{"compound": "GaSb (F-43m) with Be on 3.12% of the Ga sites (5.5×10²⁰ cm⁻³)", "system": "periodic array of neutral dopants, at the undoped r2SCAN+rVV10 lattice", "method": "r2SCAN", "mean linear lattice strain if the cell were freed [%]": -0.285, "linear lattice strain per dopant density [Å³]": -5.18}
{"compound": "Zn2SnO4 (P4122) with Mo on 6.25% of the Sn sites (7.7×10²⁰ cm⁻³)", "system": "periodic array of neutral dopants, at the undoped r2SCAN lattice", "method": "r2SCAN", "remark": "not checked against measurements", "mean linear lattice strain if the cell were freed [%]": -0.042, "lattice strain along c if the cell were freed [%]": 0.074, "lattice strain perpendicular to c if the cell were freed [%]": -0.100, "linear lattice strain per dopant density [Å³]": -0.55, "calculated change in the band gap from the dopants' lattice strain alone [eV]": 0.002}
{"compound": "F-43m InAs with [Hg_In] = 1.1×10²¹ cm⁻³ (6.25% of In sites)", "system": "ordered array of charge-neutral dopants, undoped lattice constants from r2SCAN+rVV10", "method": "r2SCAN", "remark": "not checked against measurements", "mean linear lattice strain if the cell were freed [%]": -0.036, "linear lattice strain per dopant density [Å³]": -0.32, "calculated change in the band gap from the dopants' lattice strain alone [eV]": 0.006}
{"compound": "InGaZnO₄:La (R3m, 11.1% substitution on the Zn site, [La] = 1.4×10²¹ cm⁻³)", "system": "crystal with separate Ga and Zn layers, periodically repeated neutral dopants, lattice parameters fixed at the undoped r2SCAN values", "method": "r2SCAN", "remark": "not checked against measurements", "mean linear lattice strain if the cell were freed [%]": 0.879, "lattice strain along c if the cell were freed [%]": 1.677, "lattice strain perpendicular to c if the cell were freed [%]": 0.480, "linear lattice strain per dopant density [Å³]": 6.45, "calculated change in the band gap from the dopants' lattice strain alone [eV]": -0.122}
{"compound": "InGaZnO₄:Sb (R3m, 11.1% substitution on the Ga site, [Sb] = 1.4×10²¹ cm⁻³)", "system": "Ga and Zn in separate layers, periodic neutral dopants, undoped r2SCAN lattice, site symmetry m", "method": "r2SCAN", "remark": "not checked against measurements; another form is close in energy, and other methods may prefer it", "mean linear lattice strain if the cell were freed [%]": 0.642, "lattice strain along c if the cell were freed [%]": 0.509, "lattice strain perpendicular to c if the cell were freed [%]": 0.708, "linear lattice strain per dopant density [Å³]": 4.71, "calculated change in the band gap from the dopants' lattice strain alone [eV]": -0.071}
{"compound": "F-doped 2H-WSe₂ (P63/mmc) with 2.08% of Se sites substituted (6.7×10²⁰ cm⁻³)", "system": "bulk layered crystal, periodic array of neutral dopants, at the undoped r2SCAN+rVV10 lattice, site symmetry m", "method": "r²SCAN+rVV10", "remark": "not checked against measurements; another form is close in energy, and other methods may prefer it", "mean linear lattice strain if the cell were freed [%]": -0.112, "lattice strain along c if the cell were freed [%]": 0.002, "lattice strain perpendicular to c if the cell were freed [%]": -0.170, "linear lattice strain per dopant density [Å³]": -1.67, "calculated change in the band gap from the dopants' lattice strain alone [eV]": 0.002}
{"compound": "InP (F-43m) with C replacing 1.56% of the In atoms (3.1×10²⁰ cm⁻³)", "system": "neutral dopants periodically arranged on sites of 3m symmetry, undoped lattice constants from r2SCAN+rVV10", "method": "r2SCAN", "remark": "not checked against measurements; another form is close in energy, and other methods may prefer it", "mean linear lattice strain if the cell were freed [%]": -0.284, "linear lattice strain per dopant density [Å³]": -9.26, "calculated change in the band gap from the dopants' lattice strain alone [eV]": 0.050}
{"compound": "Ti_Zn-doped Zn₂SnO₄ (P₄₁₂₂) at 3.12% Zn-site occupancy, 7.7×10²⁰ cm⁻³", "system": "neutral charge state, periodic dopant images, 6 O nearest neighbours, cell held at the pristine r2SCAN lattice", "method": "r2SCAN", "remark": "not checked against measurements", "mean linear lattice strain if the cell were freed [%]": 0.175, "lattice strain along c if the cell were freed [%]": 0.114, "lattice strain perpendicular to c if the cell were freed [%]": 0.205, "linear lattice strain per dopant density [Å³]": 2.26, "calculated change in the band gap from the dopants' lattice strain alone [eV]": -0.020}
{"compound": "In₂O₃:Cl (Ia-3, [Cl] = 4.8×10²⁰ cm⁻³, 1.04% of O sites)", "system": "neutral dopants on a regular lattice, r2SCAN cell of the dopant-free crystal", "method": "r2SCAN", "remark": "not checked against measurements", "mean linear lattice strain if the cell were freed [%]": 0.274, "linear lattice strain per dopant density [Å³]": 5.75, "calculated change in the band gap from the dopants' lattice strain alone [eV]": -0.047}
{"compound": "InGaZnO₄:As (R3m, 11.1% substitution on the Ga site, [As] = 1.4×10²¹ cm⁻³)", "system": "Ga and Zn in separate layers, periodic neutral dopants, undoped r2SCAN lattice, site symmetry m", "method": "r2SCAN", "remark": "not checked against measurements; another form is close in energy, and other methods may prefer it", "mean linear lattice strain if the cell were freed [%]": 0.348, "lattice strain along c if the cell were freed [%]": 0.220, "lattice strain perpendicular to c if the cell were freed [%]": 0.412, "linear lattice strain per dopant density [Å³]": 2.55, "calculated change in the band gap from the dopants' lattice strain alone [eV]": -0.037}